Calculated properties

ordered Hf0.5Zr0.5O2 (Pc, No. 7), nearest-neighbor W_Hf–V_O pair, polar orthorhombic phase, Hf and Zr in alternate (001) planes, charge 0, spin 1, on the O site with 2 Hf and 2 Zr at a mean 2.19 Å, about C1 symmetry, nucleus: Zr with 7 O at 2.04 to 2.29 Å, 3.46 Å from the atom with the most spin by PBEsol on HSE06 geometries (remark: not checked against measurements) -> CQ(⁹¹Zr) -21.2 MHz
baddeleyite (zirconium oxide), nearest-neighbor Nb_Zr–V_O pair, charge +2, spin 1/2, on the O site with 3 Zr at a mean 2.09 Å, about C1 symmetry, nucleus: Zr with 7 O at 2.05 to 2.28 Å, 3.4 Å from the atom with the most spin by r2SCAN on HSE06 geometries (remark: not checked against measurements) -> CQ(⁹¹Zr) -30.5 MHz
wurtzite aluminum nitride (P6_3mc, No. 186), nearest-neighbor Ge_Al–Zr_Al pair, charge -1, spin 1/2, about Cs symmetry, nucleus: Zr with 4 N at 2.01 to 2.28 Å and 1 Ge at 2.60 Å, part of the defect and with the most spin by DFT-HSE06 (remark: not checked against measurements) -> CQ(⁹¹Zr) 38.1 MHz, nuclear quadrupole coupling asymmetry η 0.20
monoclinic hafnium dioxide (P2_1/c, No. 14), nearest-neighbor Zr_Hf–Cu_i pair, charge 0, spin 1/2, about C1 symmetry, nucleus: Zr with 7 O at 2.10 to 2.32 Å and 1 Cu at 2.55 Å, part of the defect and with the most spin by r2SCAN on HSE06 geometries (remark: not checked against measurements; this charge is never the stable one) -> CQ(⁹¹Zr) 15.0 MHz
zircon (ZrSiO4), nearest-neighbor La_Zr–H_i pair, charge +2, spin 1, about C1 symmetry, nucleus: Zr with 8 O at 2.05 to 2.31 Å, 8.31 Å from the atom with the most spin by DFT-HSE06 (remark: the defect's images may have set the spin's place) -> CQ(⁹¹Zr) -27.1 MHz, nuclear quadrupole coupling asymmetry η 0.88, Voronoi atomic spin population ρ -0.014 electrons, site-projected net spin of s character (PAW sphere) -0.002 electrons, Np↑ − Np↓ in the atom's PAW sphere -0.001 electrons, d-projected spin magnetization within the atom's PAW sphere -0.010 electrons